| Compound | Symmetry | System | Theory | Remark | Result |
|---|---|---|---|---|---|
| trigonal Zn7MgS6Se2 | No. 156 | - | DFT-PBEsol | - | hole conductivity effective mass (directional harmonic mean) 0.395 m_e |
| trigonal VTlSrF6 | No. 163 | - | DFT (r2SCAN) | - | calculated E_CBM − E_VBM over the mesh k-points only (may exceed the true E_g, taken as 0 if below 0.1 eV) 0.00 eV |
| Al4Sb3P | P-43m | - | PET-OMAD-S (machine-learned potential) | - | average volume per atom 27 Å³ per atom |
| trigonal Mo2W2S5Se3 | No. 156 | (0001) plane strained biaxially by -3% | GFN1-xTB (tight binding) | doubtful: it relaxed to a cell whose proportions differ from the given one's by over 8% | calculated E_gap 0.4 eV |